Calculated properties

We ran r2SCAN molecular dynamics on the N PKA in aluminium nitride (space group P6_3mc) (one trajectory in a 192-atom wurtzite supercell at 0 K, primary knock-on atom bound to 4 Al and given 74 eV of kinetic energy, impulse approx. 3° from [0001] and 69° from aiming at a bonded neighbour, launch line offset 0.2 Å from the Al atom 3.1 Å ahead) and found that its time of maximum potential energy is 55.0 fs, its displacement of the primary knock-on atom from its lattice site at maximum potential energy is 3.22 Å, its minimum Al–Al distance reached in the cell is 1.86 Å, its shortest Al-N interatomic distance in the supercell during the trajectory is 0.97 Å and its minimum N–N distance reached in the cell is 1.27 Å.